{"compound": "Ag3Sc", "space_group": "I4/mmm", "system": "(101) face", "method": "r2SCAN meta-GGA", "surface energy [J/m2]": 1.32}
{"compound": "In6ZnSbO12", "space_group": "R-3", "method": "phonons alone in r2SCAN, at 300 K", "mean free path of electrons at 300 K in r2SCAN [nm]": 18.5}
{"compound": "PbRhMg5", "space_group": "P4/mmm", "method": "r2SCAN meta-GGA", "density [g/cm³]": 4.87, "energy above competing phases [meV/atom]": 21, "cohesive energy [eV/atom]": 2.65, "states at Fermi level [per eV per atom]": 0.31}
{"compound": "Sn7Sb2Te2", "space_group": "R-3m", "system": "(0001) face", "method": "DFT (PBEsol)", "work function [eV]": 4.01}
{"compound": "Ir8V2Nb3Ta3Ge8", "space_group": "Pm", "method": "r2SCAN meta-GGA", "net moment [μB/atom]": 0.00}
{"compound": "ζ-vanadium(V) oxide", "space_group": "C2/m", "method": "r2SCAN+rVV10", "density [g/cm³]": 3.54, "energy above competing phases [meV/atom]": 32, "cohesive energy [eV/atom]": 5.92, "measured": "V2O5 (Pmmn): density = 3.357 g/cm³, cohesive energy = 5.6292 eV per atom (0 K)"}
{"compound": "Re4Pt3", "space_group": "P-3m1", "method": "r2SCAN meta-GGA", "bulk modulus [GPa]": 344}
{"compound": "Al2AgNa5F12", "space_group": "R3", "method": "r2SCAN meta-GGA", "volume [Å³/atom]": 12.0}
{"compound": "PbAs2O6", "space_group": "P-31m", "method": "r2SCAN meta-GGA", "volume [Å³/atom]": 12.7}
{"compound": "Li2YScC2", "space_group": "F-43m", "method": "r2SCAN meta-GGA", "energy of formation [eV/atom]": -0.29}
{"compound": "MgAl2O4 spinel", "space_group": "Fd-3m", "method": "r2SCAN meta-GGA", "density [g/cm³]": 3.58, "energy above competing phases [meV/atom]": -41, "cohesive energy [eV/atom]": 6.15, "measured": "density = 3.6 g/cm³ (spinel, 296 K), cohesive energy = 6.101 eV per atom"}
{"compound": "Sr2Ba2P2O", "space_group": "I4/mmm", "method": "r2SCAN+rVV10", "lattice thermal conductivity along a at 300 K by the Boltzmann equation in r2SCAN [W/(m K)]": 2.09, "lattice thermal conductivity along b at 300 K by the Boltzmann equation in r2SCAN [W/(m K)]": 2.09, "lattice thermal conductivity along c at 300 K by the Boltzmann equation in r2SCAN [W/(m K)]": 1.84, "free path beyond which half of the heat is carried at 300 K by the Boltzmann equation in r2SCAN [nm]": 17.7, "mean lattice thermal conductivity with one isotope of each element at 300 K by the Boltzmann equation in r2SCAN [W/(m K)]": 2.01, "share of the heat-carrying phonons' scattering that is by four-phonon collisions at 300 K by the Boltzmann equation in r2SCAN [%]": 20.3}